Calculated properties

| Formula | Space group | Method | Result |
|---|---|---|---|
| Y$_2$Mg$_3$In | Fmmm, orthorhombic | r2SCAN | minimum magnesium–indium bond distance d$_{min}$ 2.89 angstrom; minimum yttrium–indium bond distance d$_{min}$ 3.38 angstrom; minimum yttrium–magnesium bond distance d$_{min}$ 3.39 angstrom |
| Ba2PdPt4Sn3 | P-4m2 | r2SCAN | minimum platinum–tin bond distance d$_{min}$ 2.67 angstrom; minimum palladium–platinum bond distance d$_{min}$ 2.74 angstrom; minimum barium–platinum bond distance d$_{min}$ 3.49 angstrom |
| Rb$_3$NdTb$_2$Se$_6$ | C2/m, monoclinic | r2SCAN+rVV10 | minimum terbium–selenium bond distance d$_{min}$ 2.90 angstrom; minimum neodymium–selenium bond distance d$_{min}$ 2.96 angstrom; minimum rubidium–selenium bond distance d$_{min}$ 3.38 angstrom |
| TaNb3V | C2/m | r2SCAN | minimum niobium–vanadium bond distance d$_{min}$ 2.75 angstrom; minimum tantalum–niobium bond distance d$_{min}$ 2.79 angstrom |
| RbBiSn$_2$Cl$_8$ | P$\bar{1}$, triclinic | r2SCAN+rVV10 | minimum tin–chlorine bond distance d$_{min}$ 2.52 angstrom; minimum bismuth–chlorine bond distance d$_{min}$ 2.69 angstrom; minimum rubidium–chlorine bond distance d$_{min}$ 3.19 angstrom |
| tetragonal Na$_3$SbS$_4$ | P$\bar{4}$2$_1$c, tetragonal | r2SCAN | minimum antimony–sulfur bond distance d$_{min}$ 2.34 angstrom; minimum sodium–sulfur bond distance d$_{min}$ 2.89 angstrom |
| ZnScInTe$_3$ | P2$_1$/m, monoclinic | r2SCAN+rVV10 | minimum zinc–tellurium bond distance d$_{min}$ 2.61 angstrom; minimum scandium–tellurium bond distance d$_{min}$ 2.89 angstrom; minimum indium–tellurium bond distance d$_{min}$ 3.27 angstrom |
| Ca$_4$Mg$_3$H$_{14}$ | P$\bar{6}$2m, hexagonal | r2SCAN | minimum magnesium–hydrogen bond distance d$_{min}$ 1.83 angstrom; minimum calcium–hydrogen bond distance d$_{min}$ 2.29 angstrom |
| N$_2$TeSe$_2$ | C2/m, monoclinic | r2SCAN+rVV10 | N–N nearest-neighbor distance 1.09 angstrom; minimum tellurium–selenium bond distance d$_{min}$ 2.81 angstrom |
| Ba$_2$CuAu$_3$Bi$_4$ | P$\bar{4}$m2, tetragonal | r2SCAN+rVV10 | minimum gold–bismuth bond distance d$_{min}$ 2.77 angstrom; minimum copper–bismuth bond distance d$_{min}$ 2.83 angstrom; minimum barium–copper bond distance d$_{min}$ 3.67 angstrom |
| Sr$_2$PaO$_4$ | Pbam, orthorhombic | r2SCAN | minimum protactinium–oxygen bond distance d$_{min}$ 2.20 angstrom; minimum strontium–oxygen bond distance d$_{min}$ 2.50 angstrom |
| K$_3$SnGe$_2$Br$_9$ | P$\bar{3}$m1, trigonal | r2SCAN+rVV10 | minimum germanium–bromine bond distance d$_{min}$ 2.69 angstrom; minimum tin–bromine bond distance d$_{min}$ 2.87 angstrom; minimum potassium–bromine bond distance d$_{min}$ 3.54 angstrom |
| Cr$_4$Zn$_2$CN | P$\bar{3}$m1, trigonal | r2SCAN | minimum chromium–carbon bond distance d$_{min}$ 1.97 angstrom; minimum chromium–nitrogen bond distance d$_{min}$ 2.02 angstrom; minimum chromium–zinc bond distance d$_{min}$ 2.70 angstrom |
| MgNbRuIr | F$\bar{4}$3m, cubic | r2SCAN | minimum magnesium–iridium bond distance d$_{min}$ 2.70 angstrom; minimum magnesium–ruthenium bond distance d$_{min}$ 2.70 angstrom; minimum niobium–ruthenium bond distance d$_{min}$ 2.70 angstrom |
| RaSrAm$_2$O$_6$ | P2$_1$/m, monoclinic | r2SCAN | minimum americium–oxygen bond distance d$_{min}$ 2.16 angstrom; minimum strontium–oxygen bond distance d$_{min}$ 2.57 angstrom; minimum radium–oxygen bond distance d$_{min}$ 2.79 angstrom |
| C$_{11}$H$_9$CdN$_7$O$_4$ | P$\bar{1}$, triclinic | r2SCAN+rVV10 | minimum carbon–hydrogen bond distance d$_{min}$ 1.08 angstrom; minimum oxygen–nitrogen bond distance d$_{min}$ 1.23 angstrom; minimum carbon–nitrogen bond distance d$_{min}$ 1.33 angstrom; N–N nearest-neighbor distance 1.35 angstrom; minimum cadmium–oxygen bond distance d$_{min}$ 2.30 angstrom |